Calculated properties

Crystal & Symmetry & Case & Method & Remark & Result \\
\hline
wurtzite zinc monoxide & No. 186 & Tc replacing Zn, charge +2, spin 1/2, about Cs symmetry, nucleus: Zn with 4 O at 1.97 to 2.02 Å, 3.42 Å from the atom with the most spin & HSE06 & the ground state is unsure & quadrupole coupling eQVzz/h of ⁶⁷Zn 6.58 MHz; field-gradient asymmetry η 0.40; net spin on the atom (in its Voronoi cell) 0.004 electrons; net s spin on the atom (in its PAW sphere) 0.002 electrons; net p spin on the atom (in its PAW sphere) 0.002 electrons; net d spin on the atom (in its PAW sphere) 0.001 electrons \\
wurtzite AlN & - & Zn–vacancy complex (Zn$_{Al}$–v$_{N}$), charge -1, spin 1/2, about Cs symmetry, nucleus: Zn with 3 N at 2.03 to 2.09 Å, part of the defect, 2.86 Å from the atom with the most spin & PBEsol on HSE06 geometries & - & quadrupole coupling eQVzz/h of ⁶⁷Zn 12.8 MHz; net spin on the atom (in its Voronoi cell) 0.083 electrons \\
zinc-blende GaP & F-43m & Zn on Ga's site next to interstitial H, charge -1, spin 1/2, about Cs symmetry, nucleus: Zn with 4 P at 2.33 to 2.42 Å and 1 H at 2.44 Å, part of the defect, 3.89 Å from the atom with the most spin & PBEsol on HSE06 geometries & this charge is never the stable one & quadrupole coupling eQVzz/h of ⁶⁷Zn 12.2 MHz; net spin on the atom (in its Voronoi cell) 0.030 electrons \\
alpha-Al$_2$O$_3$ & - & F–Zn complex (F$_{O}$–Zn$_{Al}$), charge -1, spin 1/2, about C1 symmetry, nucleus: Zn with 3 O at 1.93 to 2.24 Å and 1 F at 2.06 Å, part of the defect and with the most spin & PBEsol on HSE06 geometries & this charge is never the stable one & quadrupole coupling eQVzz/h of ⁶⁷Zn 21.0 MHz; net spin on the atom (in its Voronoi cell) 0.204 electrons \\
beta-Ga$_2$O$_3$ & - & Al–Zn complex (Al$_{Ga}$–Zn$_{Ga}$), charge +1, spin 1, on the Ga site with 4 O at a mean 1.84 Å and the Ga site with 6 O at a mean 2.00 Å, about C1 symmetry, nucleus: Zn with 4 O at 1.85 to 2.02 Å, part of the defect, 2.02 Å from the atom with the most spin & DD-PBE0 on HSE06 geometries & - & quadrupole coupling eQVzz/h of ⁶⁷Zn -32.2 MHz; net spin on the atom (in its Voronoi cell) 0.004 electrons \\
cassiterite (SnO$_2$) & - & Ta–Zn complex (Ta$_{Sn}$–Zn$_{Sn}$), charge +1, spin 1, about C1 symmetry, nucleus: Zn with 4 O at 1.94 to 2.22 Å, part of the defect, 2.31 Å from the atom with the most spin & DD-PBE0 on HSE06 geometries & - & quadrupole coupling eQVzz/h of ⁶⁷Zn 22.8 MHz; net spin on the atom (in its Voronoi cell) -0.003 electrons \\
bixbyite In$_2$O$_3$ & Ia$\bar{3}$, No. 206 & Mg–Zn complex (Mg$_{In}$–Zn$_{In}$), charge -1, spin 1/2, on the In site with 6 O at a mean 2.18 Å and the In site with 6 O at a mean 2.19 Å, about C1 symmetry, nucleus: Zn with 5 O at 2.01 to 2.24 Å, part of the defect, 2.67 Å from the atom with the most spin & DD-PBE0 on HSE06 geometries & this charge is never the stable one & quadrupole coupling eQVzz/h of ⁶⁷Zn 17.3 MHz; net spin on the atom (in its Voronoi cell) 0.002 electrons \\
InGaZnO$_4$ & P2/m, No. 10 & Li–F complex (Li$_{Zn}$–F$_{i}$), Ga and Zn ordered in rows, charge -1, spin 1/2, about C1 symmetry, nucleus: Zn with 5 O at 1.97 to 2.12 Å, 2.12 Å from the atom with the most spin & HSE06 & - & quadrupole coupling eQVzz/h of ⁶⁷Zn 11.3 MHz; field-gradient asymmetry η 0.60; net spin on the atom (in its Voronoi cell) -0.001 electrons; net s spin on the atom (in its PAW sphere) -0.005 electrons; net p spin on the atom (in its PAW sphere) -0.005 electrons; net d spin on the atom (in its PAW sphere) 0.009 electrons \\